Calculated properties

PET-OMat-S (machine-learned potential) run on Ag2AuZn in P4/mmm (remark: without LO-TO splitting) finished: highest Γ-point phonon frequency = 161 cm-1
optPBE-vdW run on AgPdRhTa in Pmmm (remark: without LO-TO splitting) finished: highest Γ-point phonon frequency = 215 cm-1
PET-OMAD-S (machine-learned potential) run on Be2HgS4Zn in P-42m, -0.5% biaxial strain in the (001) plane (remark: without LO-TO splitting) finished: highest Γ-point phonon frequency = 547 cm-1
r²SCAN run on CGeSi6 in P3m1, +1.5% biaxial strain in the (0001) plane, other dimensions held (remark: without LO-TO splitting) finished: highest Γ-point phonon frequency = 635 cm-1
PET-MAD-S 1.6 (machine-learned potential) run on Zn2Sn2As3Sb in C2, -2.4% biaxial strain in the (001) plane (remark: without LO-TO splitting) finished: highest Γ-point phonon frequency = 242 cm-1
HSE run on AlPtY in P-62m (remark: without LO-TO splitting) finished: highest Γ-point phonon frequency = 318 cm-1
SevenNet-0 (machine-learned potential) run on AuPt5 in P4/mmm (remark: without LO-TO splitting) finished: highest Γ-point phonon frequency = 128 cm-1
rVV10 run on Sn2PtSSe5 in P3m1 (remark: without LO-TO splitting) finished: highest Γ-point phonon frequency = 276 cm-1
optB88-vdW run on Sb3As in R-3m (remark: without LO-TO splitting) finished: highest Γ-point phonon frequency = 184 cm-1
HISS run on Mo3TaTi2 in Cmmm, +2% uniaxial strain along [100] (remark: without LO-TO splitting) finished: highest Γ-point phonon frequency = 281 cm-1
r²SCAN run on CrF6Sb in R-3, +4.5% shear strain between [1-100] and [0001] (remark: doubtful: it relaxed to a cell whose proportions differ from the given one's by over 8%; without LO-TO splitting) finished: highest Γ-point phonon frequency = 565 cm-1
HSE run on RbNiBiF6 in P3 (remark: without LO-TO splitting) finished: highest Γ-point phonon frequency = 441 cm-1